With DFT-r2SCAN, we obtain for BaPdAuZn intermetallic in R3m, #160 a width of the hyperbolic frequency range of 0.00 eV and an average interband ε₂ between 800 and 2500 nm of 37.
Calculations on Hf2NbCu intermetallic in P4/mmm, #123 with DFT-r2SCAN yield a width of the hyperbolic frequency range of 0.00 eV and an average interband ε₂ between 800 and 2500 nm of 41.
With DFT-r2SCAN, we obtain for Ni5Rh4 intermetallic in I4/mmm, #139 a width of the hyperbolic frequency range of 0.00 eV and an average interband ε₂ between 800 and 2500 nm of 63.
Calculations on MgIr2 intermetallic in P6_3/mmc, #194 with DFT-r2SCAN yield a width of the hyperbolic frequency range of 0.00 eV and an average interband ε₂ between 800 and 2500 nm of 35.
Calculations on LuTaB4 (lutetium tantalum boride) in Immm, #71 with DFT-r2SCAN yield a width of the hyperbolic frequency range of 0.00 eV and an average interband ε₂ between 800 and 2500 nm of 32.
With DFT-r2SCAN, we obtain for LaInGaSn in Pmmm a width of the hyperbolic frequency range of 0.00 eV and an average interband ε₂ between 800 and 2500 nm of 47.
With DFT-r2SCAN, we obtain for MgCrIn5 intermetallic in P4/mmm, #123 a width of the hyperbolic frequency range of 0.00 eV and an average interband ε₂ between 800 and 2500 nm of 65.
With DFT-r2SCAN, we obtain for ZrCu2Ge2 (zirconium copper germanide) in I4/mmm, #139 a width of the hyperbolic frequency range of 0.00 eV and an average interband ε₂ between 800 and 2500 nm of 37.